DFT results

compound & space group & case & theory & germanium-73 quadrupole coupling constant (QCC) [MHz] & local spin population from Voronoi analysis [electrons] \\
\hline
rutile GeO$_{2}$ & P4$_{2}$/mnm, #136 & substitutional Mo on the Ge site, charge 0, spin 1, about D2h symmetry, nucleus: Ge with 6 O at 1.86 to 1.91 Å, 3.47 Å from the atom with the most spin, mean of 4 alike & PBEsol on HSE06 geometries & 17.2 & 0.008 \\